r2SCAN+rVV10 run on (101)-oriented alpha-cristobalite SiO₂ with 4.9 Q3 Si-OH surface sites per nm², band of the O-H stretch of weakly hydrogen-bonded OH bonded to Si (the lower in wavenumber of 2 such; 2 modes per cell) at the reacting site before the step Ru(chd)(CO)3 → Ru(chd)(CO)2* + CO (chd = 1,3-cyclohexadiene), 1.6 nm² cell (remark: not checked against measurements) finished: surface-normal component of the infrared intensity per cell = 34 km/mol